{"compound": "cubic GaAl3P4", "space_group": "P-43m", "system": "Al-site Fe, an ordered alloy", "method": "DD-RSH-CAM", "remark": "this method missed its lab check on levels", "emission bandwidth at 300 K for electron capture by a center of charge 0 [eV]": 0.23}
{"compound": "zinc-blende GaAs", "space_group": "F-43m", "system": "Sn on As's site", "method": "DD-RSH-CAM", "remark": "a charge may not be stable; this method missed its lab check on levels", "emission bandwidth at 300 K for electron capture by a center of charge 0 [eV]": 0.28}
{"compound": "cubic Mg3CdTe4", "space_group": "P-43m", "system": "Pd in an interstitial position, an ordered alloy", "method": "DD-RSH-CAM", "remark": "a lower state may be missing; this method missed its lab check on levels", "emission bandwidth at 300 K for electron capture by a center of charge +1 [eV]": 0.30}
{"compound": "MgAl2O4 spinel", "system": "Al-site Li", "method": "DFT-HSE06", "emission bandwidth at 300 K for electron capture by a center of charge -1 [eV]": 0.78}
{"compound": "zinc blende CdTe", "space_group": "F-43m", "system": "Zn in an interstitial position", "method": "DD-RSH-CAM", "remark": "a lower state may be missing; a charge may not be stable; this method missed its lab check on levels", "emission FWHM at 300 K for hole capture in charge state +1 [eV]": 0.30}
{"compound": "B-Nb2O5", "space_group": "C2/c", "system": "Nb-site Co", "method": "DFT-HSE06", "remark": "this method missed its lab check on levels", "emission FWHM at 300 K for hole capture in charge state -3 [eV]": 0.65}
{"compound": "monoclinic GaAl7N8", "space_group": "Cm", "system": "Ga-site Ce, an ordered alloy", "method": "DD-RSH-CAM", "remark": "not checked against measurements", "emission FWHM at 300 K for hole capture in charge state 0 [eV]": 0.65}
{"compound": "α-As2Se3", "system": "Cr in an interstitial position", "method": "DFT-HSE06", "remark": "a lower state may be missing; this method missed its lab check on levels", "emission FWHM at 300 K for hole capture in charge state +1 [eV]": 0.24}